Calculated properties

r2SCAN with a full core hole gives an O atom (neighbours Zn at 2.00 Å (which has 5 O), Zn at 2.02 Å (5 O), Zn at 2.05 Å (4 O), In at 2.18 Å (5 O)) in InGaZnO4 quenched into the amorphous state at 3 K ps⁻¹ (undefected host, quenched structure no. 5, broadening width 1 eV, energies corrected to reproduce the experimental peak in ZnO) (remark: not checked against measurements; a learned potential made the glass) a maximum cross-section σ_max of the 1st of 3 O K-edge absorption peaks of 0.92 Mb, an O K-edge XAS intensity at the top of peak 2 of 3 (as a cross section) of 0.95 Mb and an O K-edge XAS peak height (absolute cross section, 3rd of 3 peaks) of 0.39 Mb.